Calculated properties

Rh2Zn (space group I4/mmm), (001) face, t_film = 16.4 Å / PBEsol / near-Fermi-level density of states (DOS, window half-width ≈ 0.2 eV): 1.559 states/eV per atom
Co3Al4 (space group R3m) / r²SCAN / near-Fermi-level density of states (DOS, window half-width ≈ 0.2 eV): 0.483 states/eV per atom / spin polarization P close to the Fermi level: -28.30 % / largest single-site spin moment (m_max): 1.807 Bohr magnetons
Pd3S2 (space group R32) / PBEsol / near-Fermi-level density of states (DOS, window half-width ≈ 0.2 eV): 0.347 states/eV per atom
ZrTiSi, (001) surface slab, ~7 Å thick, indexed on the ordered crystal's axes, outermost Zr replaced by V / r²SCAN (remark: doubtful) / near-Fermi-level density of states (DOS, window half-width ≈ 0.2 eV): 0.694 states/eV per atom / spin polarization P close to the Fermi level: 32.50 % / largest single-site spin moment (m_max): 1.945 Bohr magnetons
Fe2Ir (space group C2/m) / PBEsol (remark: doubtful: it relaxed to a cell whose proportions differ from the given one's by over 8%) / near-Fermi-level density of states (DOS, window half-width ≈ 0.2 eV): 1.125 states/eV per atom / spin polarization P close to the Fermi level: 4.21 % / largest single-site spin moment (m_max): 2.262 Bohr magnetons
La3In2Ge (space group P-3m1), (10-10) face, t_film = 9.3 Å / AM05 / near-Fermi-level density of states (DOS, window half-width ≈ 0.2 eV): 1.016 states/eV per atom
HfNbSn (space group I4/mmm), (001) face, t_film = 7.6 Å / HSE06 / near-Fermi-level density of states (DOS, window half-width ≈ 0.2 eV): 0.469 states/eV per atom
TiBi2 (space group I4/mcm), (101) face, t_film = 4.5 Å / optB86b-vdW / near-Fermi-level density of states (DOS, window half-width ≈ 0.2 eV): 0.790 states/eV per atom
Hf2ZrIn3, (010) film, about 13 Å thick ({110} on the underlying tetragonal axes) / optB88-vdW / near-Fermi-level density of states (DOS, window half-width ≈ 0.2 eV): 0.678 states/eV per atom
Ta3NbV (space group C2/m), (100) face, t_film = 19.8 Å / HSE06 / near-Fermi-level density of states (DOS, window half-width ≈ 0.2 eV): 1.071 states/eV per atom
Fe2CoPt3 (space group P2/m), (001) surface, 13.0 Å film / r²SCAN / near-Fermi-level density of states (DOS, window half-width ≈ 0.2 eV): 0.720 states/eV per atom / spin polarization P close to the Fermi level: -59.25 % / largest single-site spin moment (m_max): 3.433 Bohr magnetons
Pb2TaRuO6 (space group R-3), (11-20) face, t_film = 8.5 Å / PBEsol / near-Fermi-level density of states (DOS, window half-width ≈ 0.2 eV): 0.220 states/eV per atom / spin polarization P close to the Fermi level: -45.36 % / largest single-site spin moment (m_max): 0.606 Bohr magnetons
MnIr4 (space group I4/m) / r²SCAN+SOC (remark: not the ground state) / near-Fermi-level density of states (DOS, window half-width ≈ 0.2 eV): 0.786 states/eV per atom / largest single-site spin moment (m_max): 3.576 Bohr magnetons / highest atom-resolved orbital moment m_L in absolute value: 0.082 Bohr magnetons
Nb5IrRh4 (space group P4/mmm), (101) face, t_film = 5.6 Å / HSE06 / near-Fermi-level density of states (DOS, window half-width ≈ 0.2 eV): 0.581 states/eV per atom
IrCu3 (space group P63/mmc), (10-10) face, t_film = 9.0 Å / r²SCAN / near-Fermi-level density of states (DOS, window half-width ≈ 0.2 eV): 0.896 states/eV per atom
TiCo (space group Cmcm) / r²SCAN / near-Fermi-level density of states (DOS, window half-width ≈ 0.2 eV): 0.457 states/eV per atom